First-principles data

formula, space group, case, functional, remark, result
LaZr2Sn, "Cmcm, no. 63", "(001) facet, 8.8-Å-thick slab", HISS, -, work function 3.31 eV
Pt6Ni2Al, "C2/m, no. 12", -, EAM (force field), -, bulk modulus 242 GPa
ScIn2CrS6, "R3, no. 146", "neutral lithium interstitial defect, 40 atoms per supercell", CAM-B3LYP, -, calculated widest gap near the Fermi level 2.656 eV; net spin moment of the cell 13 μB; largest spin moment on one atom 3.160 μB
matlockite-type BaFI, "P4/nmm, no. 129", -, PBEsol+D3, -, calculated band gap 4.03 eV
ordered AlP0.5As0.5, "R-3m, no. 166", "neutral arsenic antisite on the phosphorus site, 32 atoms per supercell", HSE06, -, density of states within about 0.4 eV of the Fermi level 0.250 states/eV per atom
Fe11Si5, "Pm-3m, no. 221", "antimony on the silicon site (site 2 of 3), 1/10 substitution", PBEsol, -, density of states within about 0.4 eV of the Fermi level 0.807 states/eV per atom; net spin moment of the cell 25.67 μB; largest spin moment on one atom 2.619 μB
Pd6Ge2Sb, "P-62m, no. 189", "(10-10) facet, 6.2-Å-thick slab", HSE03, -, calculated band gap 0.00 eV
Cd2HgTe3, "Cc, no. 9", "(010) facet, 13.8-Å-thick slab", optB88-vdW, doubtful: it includes the strain energy of another functional's geometry, surface energy 0.29 J/m²
ordered GaTe0.375Se0.5S0.125, "P1, no. 1", "phosphorus on the selenium site (site 3 of 4), 1/8 substitution", MACE-MPA-0+D3(BJ) (machine-learned potential), -, substitution energy 1.20 eV
ScPtGa, "P-6m2, no. 187", "niobium on the scandium site, 1/12 substitution", HSE06, "doubtful: the cells may differ in a second way, such as a distortion that only some of them made, so their differences needn't come from the stated change", substitution energy 1.30 eV
SnZnSSe, -, nanosheet, HSE06, -, calculated widest gap near the Fermi level 2.539 eV; calculated gap between filled and empty levels 2.539 eV
NbPd2Al3, "P4/mmm, no. 123", "manganese on the niobium site, 1/4 substitution", LDA, doubtful: it includes the strain energy of another functional's geometry, substitution energy 0.92 eV